Computed values

Formula	Symmetry	System	Theory	Remark	Result
GaGeS	C2/m	-	r2SCAN0	doubtful	theoretical energy gap 1.46 eV
Ba3SrLi3AgAs4	Cm	-	MS1	doubtful	CBM effective mass 0.35 m_0
Pb₂CdI₆	P3̄1m	at 1.5 GPa	r2SCAN+D3(BJ)	-	theoretical energy gap 2.37 eV
Rb₂AuH₅	I4mm	+1.2% biaxial strain in the (001) plane	HISS+SOC	without LO-TO splitting	ω_max(Γ) 2154 cm-1
L12 MnNi₃	Pm3̄m	+1% uniaxial strain along [110]	DFT-PBEsol	-	lowest ω_opt(Γ) (< 0 if imaginary) 217.8 cm-1
Ti8Fe2ZnCd	I4/mmm	-	r2SCAN+rVV10	-	mean atomic volume 15.5 A^3/atom
VCrW	I4mm	-	SevenNet-l3i5 (machine-learned potential)	-	lowest ω_opt(Γ) (< 0 if imaginary) 154.8 cm-1
WHfVO₆	P2	-	DFT-PBEsol	-	V-site bond length averaged over the 4 nearest neighbours 1.807 Å
In2Al3PAs4	I-4m2	+1.2% shear strain between [001] and [100]	DFT (r2SCAN)	without LO-TO splitting	ω_max(Γ) 412 cm-1
SrIrNiZn	R3m	-	MACE-MPA-0 (machine-learned potential)	-	stiffness matrix element C44 13.16 GPa; VRH Poisson's ratio 0.319; aggregate compressional wave velocity VP 3.674 km s⁻¹; transverse sound velocity vt of the polycrystalline aggregate 1.894 km s⁻¹; ΘD (elastic) 229.2 K
CdHgZn₄Te₆	P3m1	-	PET-OMat-S+D3(BJ) (machine-learned potential)	-	mean atomic volume 30.4 A^3/atom
TaPd₂	Cmcm	+0.8% biaxial strain in the (001) plane	DFT (LDA)	-	DOS near EF (about ±0.2 eV) 0.805 states/eV per atom; strain energy 2.734 meV/atom; mean in-plane normal stress in the tension-positive convention 2.588 GPa